Simulation summary

Pt₂Co₅Cu (space group Cmmm) by MACE-MPA-0 (machine-learned potential) → bulk modulus K 204 GPa